Calculated properties

orthorhombic Mo5Ta [#65] was studied in optB88-vdW, where its ΔHf equals -0.1 eV atom⁻¹.

Within MACE-MPA-0 (machine-learned potential), tetragonal ZnCuPt2 [#123] is found to have a ΔHf of -0.4 eV atom⁻¹.